Simulation summary

InGaZnO$_{4}$ (amorphous, quench rate = 270 K/ps), 96 O atoms, defect-free, quenched sample 5; HSE06 on r²SCAN geometries (remark: such values missed their lab check; a learned potential made the glass); all-site mean magnitude of C_Q (e²qQ/h) for ¹⁷O 3.71 MHz; average absolute ¹⁷O NQCC (C_Q) across the 51 sites bonded to 3 metal cations 4.85 MHz; average absolute ¹⁷O NQCC (C_Q) across the 44 sites bonded to 4 metal cations 2.37 MHz
In$_{2}$O$_{3}$ in the amorphous phase, defect-free; r²SCAN with semicore states (remark: such values missed their lab check; a learned potential made the glass); mean ¹⁷O QCC magnitude (C_Q, average of 4 quenched configurations) 3.09 MHz; mean absolute ¹⁷O quadrupolar coupling constant C_Q (minimum of 4 quenched samples) 2.92 MHz; average absolute oxygen-17 quadrupole coupling constant C_Q (largest of 4 quenched samples) 3.30 MHz; scatter (1σ) of the mean size of the quadrupole coupling C_Q of ¹⁷O (over 4 quenched samples) 0.16 MHz
amorphous InGaZnO_x (In/Ga/Zn molar ratio 2/2/1), 98 O atoms, defect-free, quenched sample 8; DFT-r2SCAN (remark: such values missed their lab check; a learned potential made the glass); all-site mean magnitude of C_Q (e²qQ/h) for ¹⁷O 4.04 MHz; average absolute ¹⁷O NQCC (C_Q) across the 61 sites bonded to 3 metal cations 4.93 MHz; average absolute ¹⁷O NQCC (C_Q) across the 37 sites bonded to 4 metal cations 2.58 MHz
a-Ga-Zn-O (cation ratio Ga:Zn = 2:1), 96 O atoms, defect-free, quenched sample 1; LAK on r²SCAN geometries (remark: such values missed their lab check; a learned potential made the glass); all-site mean magnitude of C_Q (e²qQ/h) for ¹⁷O 4.46 MHz; average absolute ¹⁷O NQCC (C_Q) across the 78 sites bonded to 3 metal cations 4.80 MHz; average absolute ¹⁷O NQCC (C_Q) across the 17 sites bonded to 4 metal cations 2.88 MHz
amorphous InGaZnO_x (In/Ga/Zn molar ratio 3/1/2), defect-free; HSE06 on r²SCAN geometries (remark: such values missed their lab check; a learned potential made the glass); mean ¹⁷O QCC magnitude (C_Q, average of 7 quenched configurations) 3.38 MHz; mean absolute ¹⁷O quadrupolar coupling constant C_Q (minimum of 7 quenched samples) 3.09 MHz; average absolute oxygen-17 quadrupole coupling constant C_Q (largest of 7 quenched samples) 3.65 MHz; scatter (1σ) of the mean size of the quadrupole coupling C_Q of ¹⁷O (over 7 quenched samples) 0.19 MHz; mean size of the quadrupole coupling C_Q of ⁶⁷Zn (mean over 7 quenched samples) 20.8 MHz; mean size of the quadrupole coupling C_Q of ⁶⁷Zn (lowest of 7 quenched samples) 18.6 MHz
a-In-Zn-O (cation ratio In:Zn = 1:1), 90 O atoms, defect-free, quenched sample 3; DFT-r2SCAN (remark: such values missed their lab check; a learned potential made the glass); all-site mean magnitude of C_Q (e²qQ/h) for ¹⁷O 2.51 MHz; average absolute ¹⁷O NQCC (C_Q) across the 8 sites bonded to 3 metal cations 3.48 MHz; average absolute ¹⁷O NQCC (C_Q) across the 79 sites bonded to 4 metal cations 2.38 MHz; average absolute ¹⁷O NQCC (C_Q) across the 3 sites bonded to 5 metal cations 3.20 MHz
amorphous InGaZnO_x (In/Ga/Zn molar ratio 1/1/2), 90 O atoms, defect-free, quenched sample 2; HSE06 on r²SCAN geometries (remark: such values missed their lab check; a learned potential made the glass); all-site mean magnitude of C_Q (e²qQ/h) for ¹⁷O 3.66 MHz; average absolute ¹⁷O NQCC (C_Q) across the 41 sites bonded to 3 metal cations 4.87 MHz; average absolute ¹⁷O NQCC (C_Q) across the 49 sites bonded to 4 metal cations 2.65 MHz
amorphous InGaZnO_x (In/Ga/Zn molar ratio 1/2/1), 99 O atoms, defect-free, quenched sample 1; DFT-r2SCAN (remark: such values missed their lab check; a learned potential made the glass); all-site mean magnitude of C_Q (e²qQ/h) for ¹⁷O 3.98 MHz; average absolute ¹⁷O NQCC (C_Q) across the 57 sites bonded to 3 metal cations 4.99 MHz; average absolute ¹⁷O NQCC (C_Q) across the 42 sites bonded to 4 metal cations 2.62 MHz
a-Ga-Zn-O (cation ratio Ga:Zn = 1:1), 90 O atoms, defect-free, quenched sample 2; LAK on r²SCAN geometries (remark: such values missed their lab check; a learned potential made the glass); all-site mean magnitude of C_Q (e²qQ/h) for ¹⁷O 3.99 MHz; average absolute ¹⁷O NQCC (C_Q) across the 59 sites bonded to 3 metal cations 4.63 MHz; average absolute ¹⁷O NQCC (C_Q) across the 31 sites bonded to 4 metal cations 2.76 MHz
amorphous InGaZnO_x (In/Ga/Zn molar ratio 10/1/1), 105 O atoms, defect-free, quenched sample 1; r²SCAN with semicore states (remark: such values missed their lab check; a learned potential made the glass); all-site mean magnitude of C_Q (e²qQ/h) for ¹⁷O 3.03 MHz; average absolute ¹⁷O NQCC (C_Q) across the 38 sites bonded to 3 metal cations 4.48 MHz; average absolute ¹⁷O NQCC (C_Q) across the 67 sites bonded to 4 metal cations 2.20 MHz
amorphous InGaZnO_x (In/Ga/Zn molar ratio 2/1/1), 99 O atoms, defect-free, quenched sample 2; DFT-r2SCAN (remark: such values missed their lab check; a learned potential made the glass); all-site mean magnitude of C_Q (e²qQ/h) for ¹⁷O 3.32 MHz; average absolute ¹⁷O NQCC (C_Q) across the 42 sites bonded to 3 metal cations 4.53 MHz; average absolute ¹⁷O NQCC (C_Q) across the 57 sites bonded to 4 metal cations 2.43 MHz
amorphous InGaZnO_x (In/Ga/Zn molar ratio 5/1/6), 90 O atoms, defect-free, quenched sample 1; r²SCAN with semicore states (remark: such values missed their lab check; a learned potential made the glass); all-site mean magnitude of C_Q (e²qQ/h) for ¹⁷O 2.89 MHz; average absolute ¹⁷O NQCC (C_Q) across the 17 sites bonded to 3 metal cations 3.97 MHz; average absolute ¹⁷O NQCC (C_Q) across the 72 sites bonded to 4 metal cations 2.65 MHz
amorphous InGaZnO_x (In/Ga/Zn molar ratio 4/1/1), 102 O atoms, defect-free, quenched sample 2; DFT-r2SCAN (remark: such values missed their lab check; a learned potential made the glass); all-site mean magnitude of C_Q (e²qQ/h) for ¹⁷O 3.38 MHz; average absolute ¹⁷O NQCC (C_Q) across the 42 sites bonded to 3 metal cations 4.75 MHz; average absolute ¹⁷O NQCC (C_Q) across the 60 sites bonded to 4 metal cations 2.42 MHz